Simulation summary

tetragonal SrCu4BiP2 (P4/mmm) was studied in DFT-r2SCAN, where its phosphorus electric field gradient (V_zz) equals 3.53 ×10²¹ V/m² and its η of the EFG at P equals 0.00.

Within DFT-r2SCAN, tetragonal Sc5Mg2Rh2Ga (P4/mbm) is found to have a gallium electric field gradient (V_zz) of 4.09 ×10²¹ V/m², a η of the EFG at Ga of 0.00, a Ga quadrupolar coupling magnitude of 16.9 MHz and a highest ν_NQR(Ga) of 8.46 MHz.

Ti2Rh5Ga (Pbam) was studied in DFT-r2SCAN, where its titanium electric field gradient (V_zz) equals -0.95 ×10²¹ V/m², its η of the EFG at Ti equals 0.23, its Ti quadrupolar coupling magnitude equals 5.65 MHz, its highest ν_NQR(Ti) equals 1.20 MHz, its gallium electric field gradient (V_zz) equals 3.57 ×10²¹ V/m² and its η of the EFG at Ga equals 0.52.

orthorhombic Rb3Cu2Cl7 (Ccce) was studied in r²SCAN+U+rVV10, where its copper electric field gradient (V_zz) equals -12.1 ×10²¹ V/m², its η of the EFG at Cu equals 0.02, its Cu quadrupolar coupling magnitude equals 64.1 MHz and its highest ν_NQR(Cu) equals 32.1 MHz.